DFT results

| compound | symmetry | system | method | remark | IP [eV] |
|---|---|---|---|---|---|
| GaBNP | P3m1 | (11-20) surface, 4.8 Å film | PBEsol | - | 5.5 |
| GdSI | - | Bi_{S} center in a sheet, substitution level 1/12 | HSE06 | doubtful | 6.2 |
| K2Li2HfSe4(010) surface | C2/m | 8.0 Å thick | HSE06 | - | 4.9 |
| ordered InP0.5As0.5(010) surface | Cm | 6.3 Å thick | HSE12 | - | 5.6 |
| In2BP3(100) surface | I-4m2 | 7.5 Å thick | r2SCAN+D3(BJ) | - | 4.7 |
| Tl4SSe | C2/m | (010) surface, 8.7 Å film | HSE06 | - | 4.1 |
| Al3PAsSb(110) surface | C222_1 | 11.0 Å thick | TASK | - | 4.2 |
| KZnP(11-20) surface | P6_3/mmc | 4.0 Å thick | HSE06 | - | 3.2 |
| SrY2F8(001) surface | C2 | 10.3 Å thick | HSE12 | - | 10.1 |
| LaNiBi | F-43m | (110) surface, 4.7 Å film | r2SCAN | - | 3.3 |
| Cu2HgSiSeTe3(010) surface | Cm | 4.3 Å thick | HSE06 | doubtful: the cells may differ in a second way, such as a distortion that only some of them made, so their differences needn't come from the stated change | 5.7 |
| CuAlSSe | Cc | (010) surface, 3.8 Å film | PBEsol | - | 5.9 |
| Sr2Pb | Pnma | (001) surface, 10.1 Å film | HISS+SOC | doubtful: the k-points may have missed a band edge, or a crossing of bands | 2.7 |
| Ca2ZrO4 | Pbam | (010) surface, 4.9 Å film | WC | - | 4.5 |
| CdHg2Zn2Se5(11-20) surface | R3m | 4.2 Å thick | HSE06 | - | 6.2 |
| YAlCO | P63mc | (11-20) surface, 8.6 Å film | r2SCAN+D3(BJ) | - | 3.5 |
| In2TeS | R3m | sheet, 3 layers | HSE06+D3 | doubtful | 6.1 |
| ThCuAsO | P4/nmm | (100) surface, 7.9 Å film | HSE06 | - | 3.3 |
| NiBi2F8 | - | isolated sheet | r2SCAN | - | 7.8 |
| K4ThO4 | C2/m | (010) surface, 5.6 Å film | PBEsol | - | 2.2 |
| Cu2InGaSe2Te2(100) surface | C2 | 14.7 Å thick | SG4 | - | 4.6 |
| Ba2TiS3Se(010) surface | Immm | 7.3 Å thick | PBEsol | - | 4.3 |
| Cs4ZnAs2(11-20) surface | R-3m | 9.2 Å thick | PBEsol | - | 2.5 |
| Cs2InBiI6(10-10) surface | R-3 | 5.1 Å thick | PBEsol | - | 4.9 |
| PdN2O6 | - | isolated sheet | vdW-DF3-opt2 | doubtful: it relaxed to a cell whose proportions differ from the given one's by over 8% | 7.2 |
| AgCdGaTe3(010) surface | Cm | 4.4 Å thick | rMS-RPBEl | - | 5.1 |
| KInGe2O6(001) surface | C2/c | 8.2 Å thick | HISS | - | 7.4 |
| Al2GaPAs2(010) surface | Imm2 | 5.9 Å thick | HSE06@PBE | - | 5.8 |
| Pb3Sn2S2Te3(010) surface | Cm | 6.5 Å thick | PBEsol | - | 4.5 |
| SrAg2Te2(100) surface | I4/mmm | 8.4 Å thick | rSCAN | - | 4.3 |
| CsRbH2Cl4(100) surface | I422 | 7.2 Å thick | LDA | - | 7.2 |
| Sc2S2Se(100) surface | Immm | 3.7 Å thick | r2SCAN | - | 5.9 |